Calculated properties

The Au_i defect in sapphire (alumina) (charge 0, spin 1/2, about C1 symmetry, nucleus: Al with 5 O at 1.77 to 1.99 Å, 2.41 Å from the atom with the most spin) was studied in DFT-HSE06 (remark: this charge is never the stable one; the isotropic part lacks core polarization), where its isotropic ²⁷Al HFCC equals 68.9 MHz and its axial part b of the aluminum-27 hyperfine interaction (A∥ = A_iso + 2b) equals 4.54 MHz. Within r2SCAN on HSE06 geometries, the Li_Al–Sc_Al complex in aluminum nitride (charge 0, spin 1, about Cs symmetry, nucleus: Al with 4 N at 1.87 to 1.89 Å, 1.89 Å from the atom with the most spin, mean of 2 alike) (remark: the isotropic part lacks core polarization) is found to have an isotropic ²⁷Al HFCC of -12.6 MHz and an axial part b of the aluminum-27 hyperfine interaction (A∥ = A_iso + 2b) of 0.48 MHz.